formula & symmetry & system & measured & method & remark & result \\
\hline
magnesium zinc selenide (MgZn$_7$Se$_8$) & F$\bar{4}$3m & Ti interstitial (Ti$_{\mathrm{i}}$), atomically ordered alloy & - & HSE & a lower state may be missing; less sure for a partly filled d or f shell; the host's gap may be too narrow; this method missed its lab check & transition level above valence band (+2/+1) 1.66 eV; transition level below conduction band (+2/+1) 0.84 eV \\
zinc-blende GaAs & F$\bar{4}$3m & Ga-Li pair (Ga$_{\mathrm{As}}$–Li$_{\mathrm{i}}$), lowest-energy configuration for each charge state & - & r²SCAN & - & transition level above valence band (0/-1) 0.24 eV; pressure coefficient of the transition level's height above the valence band (0/-1) 0 meV/GPa; pressure coefficient of the transition level's depth below the conduction band (0/-1) 111 meV/GPa \\
zinc-blende SiGe & - & C-vacancy pair (CSi–VGe), alloy with ordered site occupancy, spin-only moment 0 μ_B at charge state 0, 1 μ_B at charge state -1 & - & DD-r2SCAN & the same atoms are lower as another defect; the spin is unsure; may be a broken-symmetry spin state & transition level above valence band (0/-1) 0.46 eV; transition level below conduction band (0/-1) 0.64 eV \\
wurtzite GaN & - & S-vacancy pair (SN–VGa), overall spin moment 1 μB when the defect charge is -1, 0 μB when it is -2 & - & r²SCAN & this method missed its lab check & transition level above valence band (-1/-2) 1.39 eV; transition level below conduction band (-1/-2) 0.98 eV \\
monoclinic ZrO$_2$ & P2$_1$/c & vanadium on the Zr site, lowest-energy configuration for each charge state & - & DD-r2SCAN & not checked against measurements & transition level above valence band (0/-1) 2.68 eV; pressure coefficient of the transition level's height above the valence band (0/-1) 20 meV/GPa; pressure coefficient of the transition level's depth below the conduction band (0/-1) -18 meV/GPa \\
beta-Ga$_2$O$_3$ & C2/m & Zr-O pair (Zr$_{\mathrm{Ga}}$–O$_{\mathrm{i}}$), lowest-energy configuration for each charge state & - & HSE & not checked against measurements & transition level above valence band (+1/-1) 2.43 eV; pressure coefficient of the transition level's height above the valence band (+1/-1) 11 meV/GPa; pressure coefficient of the transition level's depth below the conduction band (+1/-1) 35 meV/GPa \\
added rhodium atom in amorphous SiO$_2$ with OH/Si = 1/6 & - & average of the lowest-energy sites of the cells & - & r²SCAN & not checked against measurements; the glass is a bond-switching model; inside a band & transition level above valence band (+3/+2) -1.14 eV \\
cubic BAs & - & Pt interstitial (Pt$_{\mathrm{i}}$) & - & r2SCAN with HSE06 band edges & a lower state may be missing; spin-orbit coupling matters here, and is left out; less sure for a partly filled d or f shell & transition level above valence band (+1/0) 0.35 eV; transition level below conduction band (+1/0) 1.48 eV \\
zinc-blende CdTe & F$\bar{4}$3m & In on the Cd site (InCd) & CdTe (F-43m): defect level below the conduction band = 0.01 eV (for In, shallow donor), defect level below the conduction band = 14 meV (for In, donor, Cd site) & DD-RSH-CAM + a hydrogenic model with r2SCAN's band mass & spin-orbit coupling matters here, and is left out; this method missed its lab check & transition level above valence band (+1/0) 1.95 eV; transition level below conduction band (+1/0) 0.01 eV \\
zinc-blende ZnSe & F$\bar{4}$3m & Pb on the Zn site (PbZn), overall spin moment 0 μB when the defect charge is +2, 1 μB when it is +1 & - & r²SCAN & this method missed its lab check & transition level above valence band (+2/+1) 0.03 eV; transition level below conduction band (+2/+1) 1.84 eV \\
PbZrO3 & Pbam & Ge on Pb's site, on the 4g site with 4 O neighbours at a mean 2.50 Å & - & HSE & the host's gap is unsure & transition level above valence band (+2/0) 1.67 eV; transition level below conduction band (+2/0) 2.25 eV \\
α-AlF$_3$ & - & S on the F site (SF) & - & DD-RSH-CAM & an unsure finite-size correction; the carriers may be the host's own; a charge may not be stable; the host's gap may be too wide; this method missed its lab check & transition level above valence band (+5/+3) 4.23 eV; transition level below conduction band (+5/+3) 11.30 eV \\
free-standing 2H-MoSe$_2$ monolayer with an adsorbed Ge atom & - & - & - & r2SCAN+rVV10 & such values missed their lab check & transition level above valence band (+2/+1) 0.03 eV; transition level below conduction band (+2/+1) 1.54 eV; transition level relative to the vacuum level (+2/+1) -5.55 eV; transition level above valence band (+1/0) 0.64 eV; transition level below conduction band (+1/0) 0.93 eV; transition level relative to the vacuum level (+1/0) -4.94 eV \\
m-HfO$_2$ & - & Nb-vacancy pair (NbHf–VO), lowest-energy configuration for each charge state & - & HSE & not checked against measurements & transition level above valence band (0/-1) 4.61 eV; pressure coefficient of the transition level's height above the valence band (0/-1) 18 meV/GPa; pressure coefficient of the transition level's depth below the conduction band (0/-1) -18 meV/GPa \\
indium aluminum arsenide (In$_3$AlAs$_4$) & P$\bar{4}$3m & Li interstitial (Li$_{\mathrm{i}}$), atomically ordered alloy & - & HSE06 + a hydrogenic model with r2SCAN's band mass & a lower state may be missing; spin-orbit coupling matters here, and is left out; this method missed its lab check & transition level above valence band (+1/0) 1.04 eV; transition level below conduction band (+1/0) 0.00 eV \\
wurtzite BeO & - & Re on the Be site (ReBe) & - & r2SCAN with HSE06 band edges & spin-orbit coupling matters here, and is left out; less sure for a partly filled d or f shell; an unsure finite-size correction; the host's gap may be too narrow & transition level above valence band (+3/+2) 2.25 eV; transition level below conduction band (+3/+2) 7.32 eV; transition level above valence band (+2/+1) 3.43 eV; transition level below conduction band (+2/+1) 6.13 eV \\
antiferrodistortive SrTiO$_3$ & - & vanadium on the Ti site, overall spin moment 0 μB when the defect charge is +1, 1 μB when it is 0 & - & HISS & depends on the cell's size; may include a distortion of the host itself; this method missed its lab check & transition level above valence band (+1/0) 1.91 eV; transition level below conduction band (+1/0) 2.15 eV \\
normal spinel MgAl$_2$O$_4$ & - & Sb on the Mg site (SbMg) & - & HSE & the host's gap may be too narrow & transition level above valence band (0/-1) 6.14 eV; transition level below conduction band (0/-1) 1.04 eV \\
YAG (Y3Al5O12) & Ia-3d & interstitial Cl & - & DD-RSH-CAM & a lower state may be missing; the host's gap may be too wide; the guest may have taken a host atom's site; this method missed its lab check & transition level above valence band (0/-1) 4.61 eV; transition level below conduction band (0/-1) 3.46 eV \\
HfZrO4 & Pc & N on O's site next to Ta on Hf's site, an ordered alloy, in its lowest form at each charge & - & r²SCAN & not checked against measurements & transition level above valence band (0/-1) 4.24 eV; pressure coefficient of the transition level's height above the valence band (0/-1) 18 meV/GPa; pressure coefficient of the transition level's depth below the conduction band (0/-1) -5 meV/GPa \\
cubic GaSb & - & Be-vacancy pair (BeGa–VSb), lowest-energy configuration for each charge state & - & r²SCAN & one charge would lose its carrier to a band; not checked against measurements & transition level above valence band (+2/0) -0.15 eV; pressure coefficient of the transition level's height above the valence band (+2/0) -131 meV/GPa; pressure coefficient of the transition level's depth below the conduction band (+2/0) 272 meV/GPa \\
Ag_i in CDO (SiCOH), CH3/Si = 2/3 & - & average of the lowest-energy sites of the cells & - & PBEsol on r2SCAN geometries & not checked against measurements; the glass is a bond-switching model; inside a band & transition level above valence band (+2/+1) -1.08 eV \\
rock-salt MgO & - & Fe on the Mg site (FeMg), overall spin moment 4 μB when the defect charge is 0, 3 μB when it is -1 & - & HISS & this method missed its lab check & transition level above valence band (0/-1) 6.68 eV; transition level below conduction band (0/-1) 1.13 eV \\
gallium aluminum phosphide (GaAl$_3$P$_4$) & P$\bar{4}$3m & Mg on the Ga site (MgGa), atomically ordered alloy & - & r2SCAN with HSE06 band edges + a hydrogenic model with r2SCAN's band mass & this method missed its lab check & transition level above valence band (0/-1) 0.12 eV; transition level below conduction band (0/-1) 2.19 eV \\
S on Sb's site in free-standing monolayer antimonene (buckled honeycomb) & - & - & - & dielectric-dependent range-separated hybrid r2SCAN & such values missed their lab check & transition level above valence band (+1/0) 0.87 eV; transition level below conduction band (+1/0) 1.66 eV; transition level relative to the vacuum level (+1/0) -4.76 eV; transition level above valence band (0/-1) 1.89 eV; transition level below conduction band (0/-1) 0.64 eV; transition level relative to the vacuum level (0/-1) -3.74 eV \\
Sb_Se defect in a free-standing 2H-WSe$_2$ monolayer & - & - & - & dielectric-dependent range-separated hybrid r2SCAN & a charge is only barely stable; such values missed their lab check & transition level above valence band (+1/0) 0.12 eV; transition level below conduction band (+1/0) 2.45 eV; transition level relative to the vacuum level (+1/0) -5.64 eV \\
zinc-blende GaP & F$\bar{4}$3m & Si-vacancy pair (SiGa–VGa), lowest-energy configuration for each charge state & - & HSE & the spin is unsure; not checked against measurements & transition level above valence band (0/-1) 0.59 eV; pressure coefficient of the transition level's height above the valence band (0/-1) -16 meV/GPa; pressure coefficient of the transition level's depth below the conduction band (0/-1) -4 meV/GPa \\
cubic Sc2O3 & Ia-3 & interstitial Ta & - & DD-RSH-CAM & a lower state may be missing; spin-orbit coupling matters here, and is left out; less sure for a partly filled d or f shell; a charge may not be stable; the host's gap may be too wide; this method missed its lab check & transition level above valence band (+4/+3) 4.15 eV; transition level below conduction band (+4/+3) 3.13 eV; transition level above valence band (+3/+2) 4.33 eV; transition level below conduction band (+3/+2) 2.94 eV \\
hexagonal La2O3 & P-3m1 & Bi on La's site & - & DD-RSH-CAM & spin-orbit coupling matters here, and is left out; r2SCAN misplaces the host's 4f levels; the host's gap may be too wide & transition level above valence band (0/-2) 4.58 eV; transition level below conduction band (0/-2) 1.65 eV; transition level above valence band (-2/-4) 4.70 eV; transition level below conduction band (-2/-4) 1.54 eV \\
hexagonal GeO$_2$ & - & Al on the Ge site (AlGe), total spin moment of 2 μB in the +1 charge state and 1 μB in the 0 charge state, with a metastable structure in the +1 charge state & - & r²SCAN & one charge would lose its carrier to a band; this method missed its lab check & transition level above valence band (+1/0) -0.09 eV; transition level below conduction band (+1/0) 4.31 eV \\
Ge$_4$SeS$_3$ & P$\bar{1}$ & Cr on the Ge site (CrGe), ordered alloy, Wyckoff position 2i with 2 S and 1 Se neighbors at an average distance of 2.48 Å & - & HSE & less sure for a partly filled d or f shell; a charge may not be stable; this method missed its lab check & transition level above valence band (+1/0) 0.04 eV; transition level below conduction band (+1/0) 1.60 eV; transition level above valence band (0/-1) 1.46 eV; transition level below conduction band (0/-1) 0.18 eV; transition level above valence band (-1/-2) 1.50 eV; transition level below conduction band (-1/-2) 0.14 eV \\
corundum (Al$_2$O$_3$) & - & C-Cl pair (CO–ClO), lowest-energy configuration for each charge state & - & r²SCAN & not checked against measurements & transition level above valence band (+1/0) 2.64 eV; pressure coefficient of the transition level's height above the valence band (+1/0) 7 meV/GPa; pressure coefficient of the transition level's depth below the conduction band (+1/0) 42 meV/GPa \\